La2GaAl (R3m) | HSE06+D3(BJ) | mean atomic volume: 24.3 Å³ per atom
Ca3NF3 (P21/m) | PET-MAD-S 1.6 (machine-learned potential) | K0: 68 GPa
CaAuAl6 (P4/mmm) | DFT (PBEsol) | K0: 77 GPa
CsNaSeF6 (P312), -1% biaxial strain in the (0001) plane | DFT (PBEsol) | lowest zone-centre optic mode frequency (negative when imaginary): 47.93 cm⁻¹ | one-third of the trace of the high-frequency dielectric tensor: 2.155 | directionally averaged long-wavelength refractive index: 1.468 | birefringence (ne − no): -0.001
Si5C (P3m1), +1.6% biaxial strain in the (0001) plane, other dimensions held | HSE06 hybrid DFT | lowest zone-centre optic mode frequency (negative when imaginary): 111.1 cm⁻¹
VSi3C4 (Cm) | r2SCAN meta-GGA | formation energy: -0.13 eV per atom
SrMg2BiSb (Cmcm) | HSE06 hybrid DFT | mean nearest-neighbour (NN) distance of antimony for a coordination number of 4: 2.872 Å
NaLiAl2O4 (R-3m), 2 + 2 superlattice | GW (G0W0@r2SCAN) | theoretical energy band gap: 8.32 eV